r2SCAN run on beta-silicon nitride (space group P6₃/m, no. 176), silicon-on-nitrogen antisite complexed with an oxygen interstitial, N site (3 × Si, 1.73–1.74 Å), q = -3 (remark: such values missed their lab check) finished: defect-induced change in the 1s binding energy of one nitrogen atom 3.2 Å from the center of the defect (initial-state model, relative to the perfect crystal) = -2.02 eV, defect-induced change in the 1s binding energy of one nitrogen atom 3.4 Å from the center of the defect (initial-state model, relative to the perfect crystal) = -1.48 eV, defect-induced change in the 1s binding energy of one nitrogen atom 3.6 Å from the center of the defect (initial-state model, relative to the perfect crystal) = -1.78 eV